DFT results

formula & symmetry & case & method & remark & result \\
\hline
sapphire (aluminum(III) oxide) & - & -3.6% (0001) biaxial strain & DFT (PBEsol) & - & directionally averaged hole effective mass (harmonic mean) 1.125 m_0 \\
Cu2ScAlO4 & P-3m1 & on the lattice of Cu2GaAlO4 & DFT (PBEsol) & - & theoretical band gap E$_{g}$ 1.89 eV \\
VTi$_{2}$WO$_{8}$ & Pmmm & - & SevenNet-0 (machine-learned potential) & doubtful: it relaxed to a cell whose proportions differ from the given one's by over 8% & minimum optical phonon frequency ω$_{min}$ at the Γ point (imaginary modes negative) -207.9 cm⁻¹ \\
CSiO$_{4}$ & F$\bar{4}$3m & - & PW91 & - & theoretical minimum direct band gap 5.939 eV \\